ScAu3O6 (No. 2), Pb incorporated on the Au sublattice (site 2 of 3), Pb doping level: 4.76% | HISS | theoretical energy gap between occupied and unoccupied states 1.584 eV | cell spin magnetic moment 1 μ_B | max. atomic spin moment ms 0.160 μ_B
Fe4Rh5Cu (No. 123) | PET-OMat-S (machine-learned potential) | lowest optical phonon frequency at Γ (imaginary shown as negative) 71.42 cm⁻¹
MgCd3SeTe3 (P3m1), neutral Cd vacancy (next to 1 Se and 3 Te), 32-atom cell, from the pure elements | LDA (remark: doubtful: the cell isn't fully relaxed) | formation enthalpy 2.4 eV
α-MgAgSb, Cd incorporated on the Ag sublattice (9-fold site), 1-in-8 replacement | r²SCAN+D3(BJ)-ATM+SOC (remark: doubtful: it includes the strain energy of another functional's geometry) | substitution energy E_sub 0.8 eV
K2AgCoH6 (No. 164), (11-20) surface plane, 8.4 Å slab | HSE | surface energy per unit area 0.3 J/m2
orthorhombic Ba2SiO4 (No. 62) | MACE-MPA-0 (machine-learned potential) | formation enthalpy -3.1 eV atom⁻¹; vs experiment: formation enthalpy -544.8 kcal/mol
SrCaNH (No. 74) | LDA (remark: doubtful) | hole conductivity effective mass (directional harmonic mean) 2.463 m_e
Sn2GeSi (P21/m) | r²SCAN | formation enthalpy 0.1 eV atom⁻¹
Mn5Si3 (P63/mcm), Sn substituting for Si, 1 in 12 | HSE (remark: doubtful: it includes the strain energy of another functional's geometry) | substitution energy E_sub -24.4 eV
CrAu6In (No. 123), neutral Au-on-In antisite, 32-atom supercell, elemental reference states | HSE (remark: not the ground state; doubtful: it includes the strain energy of another functional's geometry) | formation enthalpy 0.4 eV
CaSbO4 (No. 2) | TASK | effective mass of electrons 1.37 m_e
NbVW2 (F-43m), Fe substituting for W (next to 4 V and 4 W), 25% Fe | LDA | D(E) averaged from about 0.4 eV below to about 0.4 eV above EF 0.707 states/eV per atom